DFT results

amorphous InGaZnO4 generated with a cooling rate of 3 K/ps, Ga atom (neighbours O at 1.86, 1.86 and 1.87 Å; H at 1.54 Å; nearest metal Zn at 2.85 Å; 1.54 Å from the defect) at an O vacancy holding one H (charge -1; as H on metal; the missing O was bonded to 2 Ga and 1 Zn; nearest metals Ga at 1.6 Å, Zn at 1.7 Å, Ga at 2.1 Å, Ga at 3.1 Å and Zn at 3.5 Å) by r2SCAN (remark: such values missed their lab check; a learned potential made the glass; it may ionize in a larger cell; metals trap two of the electrons, and in HSE06 such forms are almost never as stable as charge +1) -> ⁷¹Ga quadrupole coupling C_Q (eQV_zz/h) -22.2 MHz, η (EFG) 0.53
α-PbO2-structured TiO2 with 1 Y_Ti and 1 Ta_Ti substitutions in 8 formula units, lowest-energy config. found, stress σ = 0 by LDA (remark: the same calculation in r2SCAN+rVV10 missed its lab check; the α-PbO2-type cell is partly reconstructed; these methods wrongly put other TiO2 phases below rutile; the α-PbO2-type cell's phonons weren't tested) -> E − E_rutile -122.5 meV per formula unit
fragmentation of gaseous GeCl2(OH)2⁺ to GeCl(OH)2⁺ and a neutral Cl atom by ωB97M-V//ωB97X-D3(BJ) (remark: not checked against measurements) -> energy change on dissociation at 0 K 0.80 eV
B20 ruthenium monosilicide, B on the Si site by HSE06 -> dNN(B–Ru) at q = -1 2.24 angstrom, Δr(B) from the lattice site, q = -1 0.15 angstrom
isolated system of one neutral magnesium atom and one neutral thallium atom, lowest state identified, atoms colliding head-on, vs. initial relative kinetic energy by scalar-relativistic Hartree-Fock (remark: not checked against measurements; lacks spin-orbit coupling, which matters here) -> classical turning point at 1 eV 2.372 angstrom, classical turning point at 3 eV 2.061 angstrom, classical turning point at 10 eV 1.673 angstrom, classical turning point at 30 eV 1.358 angstrom, classical turning point at 100 eV 1.059 angstrom, classical turning point at 300 eV 0.807 angstrom
Pca2₁ ZrO2 with 6.25% Bi on cation sites, compensated by vacancies on 1.56% of O sites, unstressed, disorder represented by a single Zr30Bi2O63 quasirandom cell by LDA (remark: not checked against measurements) -> bulk modulus (Voigt–Reuss–Hill average) 208 GPa, modulus of rigidity (Hill average) 100 GPa
gas-phase dissociation Y(OMe)⁺ → Y + OCH3⁺ (rearranged) by ωB97M-V//ωB97X-D3(BJ) (remark: not checked against measurements; an atom's spin-orbit lowering may be too small) -> energy change on dissociation at 0 K 6.19 eV
hexagonal osmium (P6_3/mmc), vacancy-assisted Cu migration, on the Os sublattice, in a pair with one Os vacancy by r2SCAN (remark: not checked against measurements) -> in-plane migration barrier, (001) plane 2.86 eV, upper bound on the 3D migration barrier 2.98 eV, E_saddle,max (solute hops) − E_min (solute–vacancy pair) 1.24 eV, Eb(solute–vacancy), with Eb > 0 for attraction 0.34 eV
unsupported 8-cation-layer (011) slab cleaved from ferroelectric o-HfO2 (Pca21), polar axis: c, adsorbate: O as peroxide, atoms added per face per cell: 1, cell area: 37 Å² by r²SCAN on r²SCAN+rVV10 geometries (remark: not checked against measurements; includes the effect of the field from its faces' net charge; it may have no barrier to the lower form; only metastable) -> slab energy in excess of the bulk crystal and free O2 at 0 K, divided by the total area of both surfaces 1.934 J m⁻², energy with respect to the bulk monoclinic (P21/c) phase and isolated O2 at 0 K 622.2 meV per cation
the reaction Ru(C6H6)(chd)* → Ru(cyclo[CCHCHCHCHCH])(chd)* + H* on Ru(0001) precovered with 7.5 O per nm², 1.59 nm² cell, chd: 1,3-cyclohexadiene by rev-vdW-DF2 (remark: this method missed its lab check on clean surfaces' barriers; the barrier may be too high, as the path starts above the reactants' lowest state) -> barrier height from the adsorbed reactant to the transition state 0.91 eV, change in transition-state energy from the clean surface, with both energies relative to the gas 0.55 eV
amorphous SiO2 with 4.1 OH per nm², reaction O-H* + Mo(NtBu)2(NMe2)2 → O-Mo(NtBu)(NHtBu)(NMe2)2* (Mo(NtBu)2(NMe2)2 = bis(tert-butylimido)bis(dimethylamido)molybdenum), 1.45 nm² cell by HSE06-D3(BJ)//r²SCAN+rVV10 (remark: r2SCAN+rVV10 missed its lab check on barriers; a lower path may exist; one patch of a glass that a learned potential made; the adsorbed and transition states count from slightly different forms of the surface; the reference surface relaxed to a lower form; the slab has a lower form) -> activation energy Ea referenced to the adsorbed state 0.13 eV
(CH3)3CNH adsorbed on Mo/N-terminated β-Mo2N(001) by rev-vdW-DF2 (remark: this method missed its lab check) -> formation energy E_f with respect to gaseous CH4, NH3 and H2 1.23 eV